DFT results

With LAK on r²SCAN geometries, we obtain for an O atom (bonded to 1 Ga and 2 Zn at 1.82 to 2.06 Å) in amorphous indium gallium zinc oxide with an atomic ratio of In:Ga:Zn = 1:3:2 (undefected host, quenched structure no. 1) (remark: such values missed their lab check; a learned potential made the glass) a quadrupole coupling C_Q of ¹⁷O of 5.27 MHz. Calculations on the electron-impact fragmentation of SnBrI3 gas into the cation SnI3⁺ and the atomic anion Br⁻ with PBE0-D3(BJ)//ωB97X-D3(BJ) (remark: not checked against measurements) yield a thermochemical threshold energy at 0 K of 7.28 eV. Calculations on an O atom (in C5CrO5; bonded to C; one of 4 alike) of reacted Cr(CO)6 (split into C5CrO5 (on Ni and Si) and CO (on Ni)) on bare (010) surface of NiSi (space group Pnma, b < a and b < c) (adsorbed at an areal density of 0.89/nm²) with RPBE ΔSCF on r²SCAN+rVV10 geometries (remark: not checked against measurements; the thin slab distorts; the surface is metastable, as it has a lower form; other products may be lower) yield a core-level O 1s binding-energy shift (relative to O bonded to C in gaseous Cr(CO)6, after adding the adsorbate-free surface's work function) of -2.69 eV. Calculations on gaseous Mo(CO)2(PH3) (name: dicarbonyl(phosphine)molybdenum) with B2GP-PLYP-D3(BJ)//ωB97X-D3(BJ) (remark: not checked against measurements) yield a vertical ionization energy of 7.56 eV, a vertical electron affinity of 0.94 eV, an adiabatic electron affinity of 1.04 eV and an anion vertical detachment energy of 1.03 eV. Calculations on the reaction Cu(iPr-amd)* → Cu(CH3CH(CH2)NC(CH3)NCH(CH3)CH3)* + H* on Al-terminated θ-CuAl2(001) precovered with 3.8 CH3 per nm² (1.83 nm² cell, iPr-amd: N,N'-diisopropylacetamidinate) with r²SCAN+rVV10//rev-vdW-DF2 (remark: the same calculation in rev-vdW-DF2 missed its lab check on clean surfaces' barriers; the surface itself rearranges; the search may have missed a lower arrangement of the layer) yield an energy of the transition state relative to the gas-phase reactant of -3.15 eV and an energy of the transition state less that on the clean surface, both relative to the gas of 0.06 eV. Calculations on (110) cleavage through a layer of substitutional Sn on Cu sites in Cu (Fm-3m, cubic) (Sn areal density 2.77 nm⁻², i.e. 1 per 4 in-plane primitive cells, uncharged cell, interlayer spacing 1.26 Å at the cut) with r2SCAN (remark: not checked against measurements) yield a relaxed work of separation (both faces together) of 2.95 J/m². Calculations on an F atom (in F5Mo; bonded to Mo; 4.0 Å above the adsorbate-free surface's top heavy atom) of reacted MoF6 (split into F5H2MoN (with NH2 from the slab, with no bond to the surface) and F (on Si)) on β-Si3N4(0001) with 6.0 NH2 and 6.0 NH per nm² (coverage 0.67 per nm²) with HSE06 ΔSCF on r²SCAN+rVV10 geometries (remark: its lab check passed, but had no case like this; other products may be lower; less sure, as electrons probably drifted into a level that the hole pulls down; a charge-transfer final state, so the main line may lie higher) yield a core-level F 1s binding energy (from the vacuum level of the adsorbate-free surface, calibrated to one measured line) of 688.49 eV. Calculations on a Ga atom (neighbours O at 1.83, 1.85, 1.86 and 1.92 Å; nearest metal Zn at 2.79 Å; 2.92 Å from the defect) at interstitial H (charge +1; as a hydroxyl; nearest metals In at 2.5 Å, In at 2.7 Å, In at 2.7 Å, In at 2.9 Å and Ga at 2.9 Å) in amorphous indium gallium zinc oxide with an atomic ratio of In:Ga:Zn = 3:2:1 with r²SCAN ΔSCF (remark: not checked against measurements; a learned potential made the glass; without the cell's charged background, about 0.2 eV higher per unit of positive charge) yield a core-level Ga 2p binding-energy shift (relative to its element's mean in the defect-free film) of 0.16 eV.